Q: What does PBEsol give for theta-CuGa₂ (P4/mmm) (-2.25% biaxial strain in the (001) plane) (remark: doubtful)?
A: The energy relative to the unstrained structure is 8.380 meV atom⁻¹.

Q: What does PBE+SOC give for Mg₇La (P4/mmm) (+2% biaxial strain in the (001) plane) (remark: doubtful: it includes the strain energy of another functional's geometry)?
A: The energy relative to the unstrained structure is 0.894 meV atom⁻¹.

Task: estimate the LDA result for magnesium peroxide (R3̄m) (+3.6% shear strain between [1-100] and [0001]).
Answer: energy relative to the unstrained structure 2.250 meV atom⁻¹ and τ 2.066 GPa

Q: What does PBE give for zinc arsenide (Ia3̄) (+2% biaxial strain in the (001) plane, other dimensions held)?
A: The energy relative to the unstrained structure is 5.526 meV atom⁻¹ and the average in-plane normal stress (+ tensile, − compressive) is 2.157 GPa.

Task: estimate the rigid-ion Morse (force field) result for ordered Zr₀.₂₅Ti₀.₇₅O₂ (Cm) (+2% biaxial strain in the (010) plane).
Answer: energy relative to the unstrained structure 9.999 meV atom⁻¹ and average in-plane normal stress (+ tensile, − compressive) 6.212 GPa

Q: What does r2SCAN give for Li₂MgZrO₄ (I4̄m2) (-0.8% uniaxial strain along [001])?
A: The energy relative to the unstrained structure is 0.201 meV atom⁻¹ and the uniaxial tensile stress (negative in compression) is -0.818 GPa.

Q: What does PET-OMat-S (machine-learned potential) give for Ti₃Ta₃C₄Si₂ (P3m1) (+0.8% biaxial strain in the (0001) plane)?
A: The energy relative to the unstrained structure is 1.715 meV atom⁻¹ and the average in-plane normal stress (+ tensile, − compressive) is 2.698 GPa.

Task: estimate the PBE result for Na₃Ag₂F₅ (Immm) (-2% uniaxial strain along [001]).
Answer: energy relative to the unstrained structure 0.936 meV atom⁻¹ and uniaxial tensile stress (negative in compression) -0.927 GPa

Q: What does PET-OMat-S (machine-learned potential) give for Na₂Sb₂TeSe₃ (Pm) (-2% biaxial strain in the (001) plane)?
A: The energy relative to the unstrained structure is 5.060 meV atom⁻¹ and the average in-plane normal stress (+ tensile, − compressive) is -1.454 GPa.

Q: What does EAM (force field) give for Fe₈Co₇Ni (P4/mmm) (-1% biaxial strain in the (001) plane)?
A: The energy relative to the unstrained structure is 0.834 meV atom⁻¹ and the average in-plane normal stress (+ tensile, − compressive) is -1.157 GPa.

Q: What does Tersoff (force field) give for 24R-silicon carbide (+3.6% biaxial strain in the (0001) plane)?
A: The energy relative to the unstrained structure is 43.62 meV atom⁻¹ and the average in-plane normal stress (+ tensile, − compressive) is 18.59 GPa.

Task: estimate the PBEsol result for TaPO5 (C2/c) (-2.4% biaxial strain in the (100) plane).
Answer: energy relative to the unstrained structure 10.23 meV atom⁻¹ and average in-plane normal stress (+ tensile, − compressive) -5.030 GPa

Task: estimate the PBE+D3(BJ) result for ordered SnS₁.₅Se₀.₅ (P3m1) (+0.75% shear strain between [11-20] and [1-100]).
Answer: energy relative to the unstrained structure 0.176 meV atom⁻¹ and τ 0.328 GPa

Q: What does PBEsol give for scandium tantalate (Cmmm) (+0.8% biaxial strain in the (001) plane)?
A: The energy relative to the unstrained structure is 1.444 meV atom⁻¹ and the average in-plane normal stress (+ tensile, − compressive) is 2.766 GPa.

Q: What does MACE-MPA-0 (machine-learned potential) give for ZrMoN₂ (P6̄m2) (+1.5% biaxial strain in the (0001) plane)?
A: The energy relative to the unstrained structure is 7.680 meV atom⁻¹ and the average in-plane normal stress (+ tensile, − compressive) is 7.080 GPa.

Task: estimate the PET-OMat-S (machine-learned potential) result for Hf2TiSiO8 (Cmm2) (+2% biaxial strain in the (100) plane, other dimensions held).
Answer: energy relative to the unstrained structure 15.34 meV atom⁻¹ and average in-plane normal stress (+ tensile, − compressive) 10.49 GPa

Task: estimate the PBE result for Cd4HgS2Te3 (Cm) (+2% biaxial strain in the (100) plane, other dimensions held) (remark: doubtful).
Answer: energy relative to the unstrained structure 6.227 meV atom⁻¹

Q: What does LDA give for BaSrZr₂O₆ (Fm3̄m) (-2.4% biaxial strain in the (001) plane, other dimensions held)?
A: The energy relative to the unstrained structure is 24.84 meV atom⁻¹ and the average in-plane normal stress (+ tensile, − compressive) is -12.36 GPa.

Task: estimate the PBE+D3(BJ)-ATM+SOC result for sodium niobate (R3m) (+1.5% biaxial strain in the (0001) plane).
Answer: energy relative to the unstrained structure 4.566 meV atom⁻¹ and average in-plane normal stress (+ tensile, − compressive) 3.808 GPa

Q: What does PBE give for In₃GaAlSb₅ (Cm) (+1.5% uniaxial strain along [100])?
A: The energy relative to the unstrained structure is 1.583 meV atom⁻¹ and the uniaxial tensile stress (negative in compression) is 1.011 GPa.

Q: What does PBE give for W₂MoO₉ (P3̄m1) (+3% biaxial strain in the (0001) plane) (remark: doubtful)?
A: The energy relative to the unstrained structure is 21.49 meV atom⁻¹.

Task: estimate the PBE result for InGa5P5As (P3m1) (+1% uniaxial strain along [0001]).
Answer: energy relative to the unstrained structure 0.949 meV atom⁻¹ and uniaxial tensile stress (negative in compression) 1.360 GPa

Task: estimate the PET-OMat-S (machine-learned potential) result for CoPt₂NiGe₄ (Pm) (+0.8% uniaxial strain along [100]).
Answer: energy relative to the unstrained structure 0.286 meV atom⁻¹ and uniaxial tensile stress (negative in compression) 0.726 GPa

Task: estimate the PET-MAD-S 1.6 (machine-learned potential) result for a sheet of GST124 (+1% uniaxial strain along a shortest lattice vector).
Answer: energy relative to the unstrained structure 0.495 meV atom⁻¹ and uniaxial stress (tension positive) 0.705 N/m